Computed values

According to BEEF-vdW, substitutional lead on the sodium site (Pb_Na) in orthorhombic Na₂CdBr₄ (Cmmm) (1 out of 8) (remark: doubtful: it includes the strain energy of another functional's geometry) has a substitutional energy of 3.05 eV.

At the vdW-DF-cx level, substitutional sulfur on the phosphorus site (S_P) in orthorhombic Ni₂PO₅ (Fddd) (1 out of 4) (remark: doubtful: it includes the strain energy of another functional's geometry) shows a substitutional energy of 3.47 eV.